Simulation summary

formula & symmetry & system & functional & remark & result \\
\hline
Ru & P63/mmc & freestanding (10-10) thin film (t = 0.7 nm), 6 atomic layers thick, both surfaces Ru-terminated and cut 0.78 Å above the subsurface layer, top surface covered by an ordered H overlayer of 8.7 atoms nm⁻² & RPBE on rescaled r²SCAN geometries & functionals differ widely on its moments & density of states at the Fermi level (per atom of the conductor) 1.26 states/(eV atom) \\
4H-SiC(0001), with one H on each top Si atom, after adsorbing 1.0 HCl per nm² & - & reaction HCl(g) → HCl(surface, split or whole), cell area 0.98 nm² & rev-vdW-DF2//r²SCAN+rVV10 & r2SCAN+rVV10 missed its lab check on metals; a rebuilt layer, which a real surface needn't reach; on the hexagonally stacked one of this polytype's two terraces & mean reaction energy (from zero up to this coverage) 0.36 eV \\
anatase TiO2 & I41/amd & Fe on Ti's site, charge +1, spin 3/2, about D2d symmetry, nucleus: O with 1 Fe at 1.85 Å and 2 Ti at 1.98 Å, 1.85 Å from the atom with the most spin, mean of 2 alike & HSE06 & a lower, rearranged state exists & net p spin on the atom (in its PAW sphere) 0.004 electrons \\
gas-phase dissociative ionization e⁻ + HfMe(NMe2) → Hf(NMe2) + CH3⁺ + 2 e⁻ & - & - & r²SCAN-D4//ωB97X-D3(BJ) & not checked against measurements; the spin-orbit correction may lower a closed shell slightly too much & thermochemical threshold energy at 0 K 13.10 eV \\
the aqueous cleavage of the Ge-Si bond of Ge(SiH3)2F-SiH3 (a cluster model of SiGe) by HF & - & 3 further explicit waters, etchant at 1 mol/L, associative path & PBE0-D3(BJ)/SMD//B3LYP-D4 & this method missed its lab check & Gibbs energy of the reactant complex relative to the separated reactants (25 °C) 27.6 kJ/mol; Gibbs energy of the intermediate relative to the separated reactants (adduct, 25 °C) 41.4 kJ/mol; Gibbs energy of the second transition state relative to the separated reactants (Ge-Si breaks and H transfer, 25 °C) 157.3 kJ/mol; Gibbs energy of the product complex relative to the separated reactants (25 °C) 22.4 kJ/mol \\
thermal ALD of Ni2Si on Ni-terminated δ-Ni2Si(100) (axes b < a < c) from NiCp(NO), then SiHCl3, then H2 & - & doses: 10 Pa for 2 s then 100 Pa for 10 s then 100 Pa for 10 s, with 5 s purges & a mean-field microkinetic model on rev-vdW-DF2 (worse than guessing on published processes) & this model missed its lab check; the precursor already loosens a ligand as it lands; the model has no sink for the precursor's carbon, so any that stays limits growth; some by-products' volatility is assumed; self-limited growth, with solid SiO2 favoured & net Ni growth per cycle (100 °C) 2.1 atoms/nm²; net Si growth per cycle (100 °C) 1.1 atoms/nm² \\
otherwise H-terminated Si(001)-(2×1) with rebonded SB steps & - & reaction SiH3CH3(g) → SiH3* + CH3* (dissociative adsorption) at two neighbouring rebonded atoms at a step's foot (bare Si and bare Si), surface supercell of 4.73 nm² & rev-vdW-DF2//r²SCAN+rVV10 & r2SCAN+rVV10 missed its lab check on barriers & activation barrier (from the adsorbed state) 0.88 eV; transition-state energy (relative to the separated reactants) 0.56 eV; reverse barrier 3.06 eV; overall barrier (largest rise from any state to a later one) 0.88 eV \\
free pair of neutral germanium and barium atoms & - & lowest state found, E(AB) − E(A) − E(B) & scalar-relativistic r²SCAN & not checked against measurements & interaction energy (0.3 Å apart) 10435.7 eV; interaction energy (0.35 Å apart) 7076.0 eV; interaction energy (0.4 Å apart) 4915.3 eV; interaction energy (0.45 Å apart) 3452.5 eV; interaction energy (0.5 Å apart) 2506.0 eV; interaction energy (0.6 Å apart) 1416.8 eV \\
[Pd(NO3)(H2O)3]⁺ in aqueous solution & - & square planar, singlet, ligand bound by 1 O; ligand, in any protonation state: nitrate & ωB97M-V/SMD//B3LYP-D4 with no outer waters & - & HOMO energy -10.653 eV; LUMO energy (may be a diffuse state) -0.991 eV; continuum solvation energy -382.5 kJ/mol; dipole moment (about the center of mass) 17.06 D \\
the gas-phase reaction GeH3(SiH3) → GeH2 + SiH4 & - & - & transition-state theory on PBE0-D3(BJ) & not checked against measurements; the saddle lies below the separated products & log10 of the high-pressure rate constant in s⁻¹ (200 °C) -2.8; log10 of the high-pressure rate constant in s⁻¹ (300 °C) 0.1; log10 of the high-pressure rate constant in s⁻¹ (400 °C) 2.1 \\
H interstitial in low-density amorphous InGaZnO4 (5.53 g/cm³) & - & 168-atom supercell, sample 7, EF at the CBM, referenced to ½H2 & HISS & a learned potential made the glass; not checked against measurements; includes a lasting rearrangement of the glass & formation energy at the most stable site (charge -1, as a hydroxyl beside two trapped electrons) -0.69 eV \\
M-phase (P21/c) HfO2 (011) film with 5 layers of metal ions and vacuum on both sides & - & pristine surface & r²SCAN+rVV10 & not checked against measurements & mean bond length of O bound to 2 cations (at the face with the lower vacuum level) 1.97 Å; mean Bader charge of O bound to 2 cations (at the face with the lower vacuum level) -1.22 e; mean bond length of O bound to 3 cations (at the face with the lower vacuum level) 2.12 Å; mean Bader charge of O bound to 3 cations (at the face with the lower vacuum level) -1.32 e \\
alpha-Ga2O3 & R-3c & hydrogen in an interstitial position (H_i), defects of charge +1 at 1×10²⁰ cm⁻³, no scattering by free electrons or holes, mean over crystal directions & r²SCAN + T-matrix and Boltzmann transport & this method missed its lab check on dopants that give free carriers; the defect's scattering is probably a little low & lattice thermal conductivity at 300 K (free paths limited by boundaries to 20 nm) 5.67 W/(m K); lattice thermal conductivity at 300 K (free paths limited by boundaries to 100 nm) 8.71 W/(m K); lattice thermal conductivity at 300 K (free paths limited by boundaries to 1000 nm) 12.8 W/(m K) \\
bare W(110) & - & reaction HfCp(NMe2)3 → C11H22HfN3* + H* (by C-H scission; HfCp(NMe2)3 = (cyclopentadienyl)tris(dimethylamido)hafnium) at a full inhibitor layer of methanesulfonic acid (bound by MeSO3H → CH3SO3* + ½ H2; 6.1 per nm²), less one molecule per cell,, 1.48 nm² cell & rev-vdW-DF2//r²SCAN+rVV10 & not checked against measurements; a lower path may exist; the inhibitors move aside, over an unknown barrier & transition-state energy (relative to the separated reactants) 1.87 eV; activation barrier (from the adsorbed state) 2.59 eV; shift of the transition-state energy by the inhibitor (inhibited less uninhibited surface, each at its best site) 4.54 eV \\
native oxide of Co metal (wurtzite CoO(0001) model, 5.7 bridging OH groups per nm²) & - & MoCl5 adsorbed on a full inhibitor layer of acetylacetone (enol) (bound by Hacac + OH* → C5H7O2* + H2O; 2.8 per nm²), supercell area of 1.40 nm² & transition-state theory on r²SCAN+rVV10 & not checked against measurements; a surface atom is drawn up, over an unknown barrier; with estimated vibrations & Arrhenius activation energy of molecular desorption (400 °C) 3.32 eV; log10 of the prefactor of molecular desorption in s⁻¹ (400 °C) 17.7; log10 of the rate constant of molecular desorption in s⁻¹ (250 °C) -14.3; log10 of the rate constant of molecular desorption in s⁻¹ (400 °C) -7.1; log10 of the rate constant of molecular desorption in s⁻¹ (550 °C) -2.6 \\
thermal ALD of Rh on Rh(111) using Rh(acac)(CO)2 and CH3CH(CH3)OH & - & doses: 10 Pa for 2 s then 100 Pa for 10 s, with 5 s purges, acac: acetylacetonate & a mean-field microkinetic model on rev-vdW-DF2 (worse than guessing on published processes) & this model missed its lab check; the model has no sink for the precursor's carbon, so any that stays limits growth; saturation is unsure, as dense layers rebuild the surface; no growth of Rh, with solid C favoured; that may be false, as this functional puts deposition too far uphill & net Rh growth per cycle (200 °C) 0.034 atoms/nm² \\
N on O's site in amorphous Ga-Zn oxide (Ga:Zn = 5:1) & - & at an O site originally bonded to Ga at 1.81 Å, Ga at 1.87 Å, Ga at 1.96 Å & HISS & a learned potential made the glass; not checked against measurements, and a related check on crystals missed; one site in one model & reaction energy of filling the O vacancy (negative if favourable) (from ½N2, charge 0 when empty and -1 when filled, Fermi level at the conduction band minimum) -0.87 eV; reaction energy of filling the O vacancy (negative if favourable) (from ½N2, charge +2 when empty and -1 when filled, Fermi level at the conduction band minimum) -3.38 eV \\
amorphous SiO2 film surface with an areal OH density of 4.1/nm² & - & reaction O-H* + Hf(NMe2)4 → O-Hf(NMe2)3* + HNMe2 (Hf(NMe2)4 = tetrakis(dimethylamido)hafnium) at a full inhibitor layer of pivalic acid (bound by tBuCOOH + OH* → C5H9O2* + H2O; 2.8 per nm²), less one molecule per cell,, 1.45 nm² supercell, gas pressure 10 Pa & transition-state theory on rev-vdW-DF2//r²SCAN+rVV10 & not checked against measurements; from a constrained structure, not a true saddle; one patch of a glass that a learned potential made; the slab has a lower form; the true top may be higher; with estimated vibrations & log10 of the net rate per site in s⁻¹, ignoring competing reactions (150 °C) -1.9; log10 of the net rate per site in s⁻¹, ignoring competing reactions (250 °C) -2.5; log10 of the net rate per site in s⁻¹, ignoring competing reactions (350 °C) -3.0 \\
β-Si3N4(0001) with 6.0 NH2 and 6.0 NH per nm² & - & etch step (*N)2(*NH)Si(CF3) + HF(g) → (*N)2SiF(CF3) + *NH2 (HF breaking the Si-N back bond (to *NH)), 1.50 nm² cell & r²SCAN+rVV10 & charges from the smooth valence density & total Bader charge of the atoms that came from the gas (with the products adsorbed) -0.34 e \\
amorphous SiOCN with 11% H (modelled as Si40O40N18C10H14) & - & reaction Si-O + H2 → Si-H + H-O of one molecule with one Si-O bond, at one 1.68 Å bond picked for a low transition state, with the attacked Si bonded to 2 O, 1 N and 1 C, and the leaving O to 2 Si at an angle of 153° to the bond & r²SCAN+rVV10 & the glass is a bond-switching model & zero-point correction to the energy of the molecule beside the bond before it reacts (relative to the free gas and the empty glass) 0.08 eV; zero-point correction to the transition-state energy (relative to the free gas and the empty glass) 0.12 eV; zero-point correction to the reaction energy (from the free gas and the empty glass) 0.26 eV \\
Al1 Ge1 Y1 & Cmcm & structure optimized with r2SCAN, axes chosen so that b > c > a & PBEsol & - & ballistic conductance per area (across the (001) plane) 0.338 ×10¹⁵ S/m²; ballistic conductance per area (across the (100) plane) 0.454 ×10¹⁵ S/m²; ballistic conductance per area (across the (010) plane) 0.277 ×10¹⁵ S/m²; ballistic conductance per area (across the (110) plane) 0.434 ×10¹⁵ S/m²; ballistic conductance per area (across the (101) plane) 0.406 ×10¹⁵ S/m²; ballistic conductance per area (across the (011) plane) 0.332 ×10¹⁵ S/m² \\
bare RuAl (110) substrate & - & surface Al atom (bonded to 6 Ru and 4 Al, and to Cl of the adsorbate; level with the adsorbate-free surface's top heavy atom; one of 2 alike) beside reacted SnCl4 (split into Cl2Sn (on Ru) and 2 × Cl (on Al and Ru)), adsorbate coverage of 1.00 per nm² & RPBE ΔSCF on r²SCAN+rVV10 geometries & its lab check passed, but had no case like this; its calibration, in a metal, may not carry over; other products may be lower & core-level Al 2p3/2 binding energy (from the Fermi level, calibrated to one measured line) 72.38 eV \\
the reaction MoH2* + H* → MoH* + H2* on Si-terminated tetragonal MoSi2(112) & - & - & harmonic transition-state theory on RPBE//rev-vdW-DF2 & probably too high; only an estimate, as no saddle converged & log10 of the forward rate constant in s⁻¹ (200 °C, per site at unit coverages) 6.9; log10 of the forward rate constant in s⁻¹ (300 °C, per site at unit coverages) 8.6; log10 of the forward rate constant in s⁻¹ (400 °C, per site at unit coverages) 9.8; log10 of the backward rate constant in s⁻¹ (300 °C, per site at unit coverages) 12.4 \\
breakdown of CCC already adsorbed on Si-terminated Mo3Si(110) into C2* and adsorbed C & - & - & harmonic transition-state theory on RPBE//rev-vdW-DF2 & - & log10 of the forward rate constant in s⁻¹ (200 °C) 2.5; log10 of the forward rate constant in s⁻¹ (300 °C) 4.4; log10 of the forward rate constant in s⁻¹ (400 °C) 5.8; log10 of the backward rate constant in s⁻¹ (300 °C, per site at unit coverages) 6.4 \\
polar orthorhombic (Pca21) Hf0.5Zr0.5O2 with Ca on 3.12% of the cation sites and compensating vacancies on 1.56% of the O sites & - & (001) film at -3% biaxial strain, one quasi-random Zr16Hf15CaO63 cell, single domain, axis 1 the long one and 3 along the polarization as counted from fluorite & r²SCAN+rVV10 & - & clamped-ion elastic constant C33 456 GPa \\
gas-phase ion-pair formation e⁻ + IrCp(CO)(PF3) → Ir(CO)(PF3)⁺ + Cp⁻ + e⁻ & - & - & B2GP-PLYP-D3(BJ)//ωB97X-D3(BJ) & not checked against measurements & thermochemical threshold energy at 0 K 10.89 eV \\
AlHI2 adsorbed on Al-terminated Al3Ta(110) & - & - & optB88-vdW//rev-vdW-DF2 & the same calculation in rev-vdW-DF2 missed its lab check & adsorption energy (negative if bound) -2.48 eV; formation energy (against Al(s), HI(g) and H2(g)) -4.12 eV \\
aqueous reaction of the HF2⁻ ion with B(OH)F-OSi(OH)3 (a model cluster for borosilicate glass) that breaks the B–O bond & - & 3 additional explicit water molecules, 1 M etchant, associative mechanism & ωB97M-V/SMD//B3LYP-D4 & this method missed its lab check & Gibbs energy of the reactant complex relative to the separated reactants (25 °C) 12.2 kJ/mol; Gibbs energy of the first transition state relative to the separated reactants (B-F forms, 25 °C) 25.7 kJ/mol; Gibbs energy of the intermediate relative to the separated reactants (adduct, 25 °C) -24.9 kJ/mol; Gibbs energy of the second transition state relative to the separated reactants (B-O breaks and 2 H transfers, 25 °C) 29.3 kJ/mol; Gibbs energy of the product complex relative to the separated reactants (25 °C) -47.5 kJ/mol \\
O1 Zn1 & P63mc & shear displacement of 1/3[1-100] across the (0001) slip plane, glide set, free-hole concentration of 2×10²⁰ cm⁻³ & PBEsol on r²SCAN geometries & not checked against measurements & unstable stacking fault energy (relaxed only along the normal) 944 mJ/m²; fault energy after the whole slip (relaxed only along the normal) 53.3 mJ/m² \\
otherwise clean Si(001)-2×1, with its top layer of Ge & - & reaction GeH2* → GeH* + H* (decomposition of an adsorbed fragment; the group's H moves to a surface Ge atom that is two bonds from its site) bridging the two atoms of one dimer (Ge and Ge), 2.36 nm² cell & r²SCAN+rVV10 & a state with two lone dangling bonds may have a lower, spin-polarized form & zero-point correction to the reaction energy -0.01 eV \\
gas-phase reaction AlMe2(nBu) → AlHMe2 + C4H8 & - & C4H8: 1-butene & CCSD(T)//PBE0-D3(BJ) & not checked against measurements & reaction enthalpy at 298 K 112.3 kJ/mol \\
vacant O site near the boundary between non-crystalline Al2O3 and non-crystalline In3GaZn2O8 & - & 2.2 Å into the amorphous Al2O3 from interface 1, total charge +2, reaction: H in the O vacancy + H on a nearby anion → the vacancy + H2 & HSE06 & one path at one site in one model; not checked against measurements & reverse barrier 0.19 eV \\